{"formula": "Ba2NpS6", "sg": "I-4m2, tetragonal", "xc": "the Hubbard-I limit (on PBEsol, with multiplets scaled as the lanthanides' are)", "f ion's valence in the Hubbard-I limit": 4, "energy to bring an electron from the filled bands into the f shell, in the Hubbard-I limit [eV]": 0.3}
{"formula": "cubic BaO3Zr", "expt.": "density 6.26 g/cm³ (pycnometry)", "xc": "r2SCAN meta-GGA", "density [g/cm³]": 6.18, "energy above competing phases [meV/atom]": -52, "cohesive energy [eV/atom]": 6.85}
{"formula": "Ca2ZnN", "sg": "Cmcm", "xc": "r2SCAN+rVV10", "density [g/cm³]": 3.31, "energy above competing phases [meV/atom]": 67, "cohesive energy [eV/atom]": 3.41, "states at Fermi level [per eV per atom]": 0.36}
{"formula": "Ag2O", "sg": "I41/amd, tetragonal", "expt.": "Ag2O (Pn-3m): formation enthalpy -31.1 kJ/mol (298.15 K)", "xc": "r2SCAN meta-GGA", "energy of formation [eV/atom]": -0.10}
{"formula": "ordered PbBr0.5Cl1.5", "sg": "P21/m, monoclinic", "xc": "r2SCAN+rVV10", "volume [Å³/atom]": 26.5}
{"formula": "Tl4As2O7", "sg": "P-3m1", "xc": "r2SCAN meta-GGA", "theoretical least direct gap [eV]": 3.07}
{"formula": "As4InNaSi2", "sg": "I-4, tetragonal", "xc": "HSE06 hybrid DFT", "theoretical band gap [eV]": 0.89}
{"formula": "BrI2Rb", "sg": "Pnma, orthorhombic", "xc": "r2SCAN+rVV10", "change of the mean refractive index with pressure [10⁻³ per GPa]": 96.67, "largest stress-optic coefficient [per TPa]": 93.31, "largest acousto-optic figure of merit for longitudinal sound [10⁻¹⁵ s³/kg]": 419.15, "largest Brillouin figure n⁷p²/ρv [10⁻⁹ m² s/kg]": 4243}
{"formula": "SnZr3", "sg": "Cmcm, orthorhombic", "xc": "r2SCAN meta-GGA", "net moment [μB/atom]": 0.00}
{"formula": "F4NNaW", "sg": "Cc, monoclinic", "xc": "r2SCAN meta-GGA", "net moment [μB/atom]": 0.00}
{"formula": "Cs2O7SrV2", "sg": "R-3m, rhombohedral", "xc": "r2SCAN meta-GGA", "mean electron mass [m_e]": 4.52}
{"formula": "Li2LaO2(OH)", "sg": "P21/m", "xc": "r2SCAN meta-GGA", "volume [Å³/atom]": 12.0}
{"formula": "Na2Li(NO3)3", "sg": "Cc", "xc": "r2SCAN meta-GGA", "net moment [μB/atom]": 0.00}
{"formula": "B2GeNb2", "sg": "P63/mmc, hexagonal", "xc": "isotropic Eliashberg theory in r2SCAN", "superconducting temperature by isotropic Eliashberg theory in r2SCAN [K]": 0.3}
{"formula": "Li2CuTaSe4", "sg": "P-42m", "xc": "r2SCAN meta-GGA", "density [g/cm³]": 4.30, "energy above competing phases [meV/atom]": 0, "cohesive energy [eV/atom]": 4.13}
{"formula": "NO5Re2", "sg": "P4/mmm, tetragonal", "xc": "r2SCAN meta-GGA", "density [g/cm³]": 7.31, "energy above competing phases [meV/atom]": 168, "cohesive energy [eV/atom]": 5.59, "states at Fermi level [per eV per atom]": 0.15}